HSE06 run on ZrNbCAs (P-3m1), (11-20) surface, 6.7 Å film finished: density of states within about 0.2 eV of the Fermi level = 0.300 states/eV per atom
r2SCAN run on tetragonal Rh3Sn(100) slab (I4/mmm), 5.9-Å-thick slab finished: density of states within about 0.2 eV of the Fermi level = 0.977 states/eV per atom
HSE06 run on rhombohedral Sc3Pt4In (R-3m) finished: density of states within about 0.2 eV of the Fermi level = 0.378 states/eV per atom
HSE06 run on tetragonal TaCu2Zn3 (P4/mmm) finished: density of states within about 0.2 eV of the Fermi level = 0.279 states/eV per atom
HSE06 run on NbMo2Al8, (100) thin film, ~14 Å thick, indexed on the ordered crystal's axes, outermost Al replaced by Cu finished: density of states within about 0.2 eV of the Fermi level = 0.274 states/eV per atom
PBEsol run on rhombohedral La2NiCuO6(11-20) slab (R-3), 5.4-Å-thick slab finished: density of states within about 0.2 eV of the Fermi level = 0.553 states/eV per atom, spin polarisation near the Fermi level = -58.05 %, largest spin moment on one atom = 0.666 μB
r2SCAN run on orthorhombic Nb2Pd(100) slab (Fmmm), 5.4-Å-thick slab finished: density of states within about 0.2 eV of the Fermi level = 0.778 states/eV per atom
LDA run on BaAu3Si (R3m), (11-20) surface, 10.1 Å film (remark: doubtful: the cells may differ in a second way, such as a distortion that only some of them made, so their differences needn't come from the stated change) finished: density of states within about 0.2 eV of the Fermi level = 0.510 states/eV per atom
HSE06 run on Pd4AuCu, (110) thin film, thickness ≈ 12 Å, Ag substituted for the outermost Au finished: density of states within about 0.2 eV of the Fermi level = 0.547 states/eV per atom
BEEF-vdW run on Zn2InAl2 (I4/mmm), (100) surface, 7.9 Å film (remark: doubtful) finished: density of states within about 0.2 eV of the Fermi level = 0.367 states/eV per atom
HSE06 run on cubic CaLaAuZn(110) slab (F-43m), 10.3-Å-thick slab finished: density of states within about 0.2 eV of the Fermi level = 0.679 states/eV per atom
TM run on tetragonal ScHfIr2(110) slab (P4/mmm), 4.4-Å-thick slab (remark: doubtful) finished: density of states within about 0.2 eV of the Fermi level = 0.616 states/eV per atom